Simulation summary

wurtzite GaP | r²SCAN | slope of E_g(T) at 300 K from lattice expansion alone: -0.03 meV/K | lattice expansion contribution to the zero-point renormalization of the band gap: -14 meV | implicit (lattice dilation) shift of E_g at 300 K from its static-lattice value: -18 meV
calcium cadmium arsenide (Ca2CdAs2) (space group Cmc21) | r²SCAN | fixed-lattice el-ph contribution to dE_g/dT at 300 K: -0.29 meV/K | explicit (electron-phonon) part of the zero-point shift of E_g: -56 meV | electron-phonon renormalization of the band gap at 300 K (fixed lattice): -119 meV
VOF3 (space group P21/c) | r²SCAN | fixed-lattice el-ph contribution to dE_g/dT at 300 K: -1.33 meV/K | explicit (electron-phonon) part of the zero-point shift of E_g: -995 meV | electron-phonon renormalization of the band gap at 300 K (fixed lattice): -1274 meV
Zn4Te3Se (space group P-43m) | r²SCAN | slope of E_g(T) at 300 K from lattice expansion alone: -0.08 meV/K | lattice expansion contribution to the zero-point renormalization of the band gap: -13 meV | implicit (lattice dilation) shift of E_g at 300 K from its static-lattice value: -28 meV